First-principles data

## an O vacancy with added H near the interface of orthorhombic Hf0.5Zr0.5O2(100) on amorphous SiO2, 3.0 Å into the orthorhombic Hf0.5Zr0.5O2 from interface 1
HSE06 results
remark: one site in one model; the passivant doesn't stay bonded at the defect; a nearby site is lower; a lower state of another sort isn't counted; its depth differs with its charge; this method missed its lab check
ε(+3/+1) above the valence band of orthorhombic-phase Hf₀.₅Zr₀.₅O₂: 2.94 eV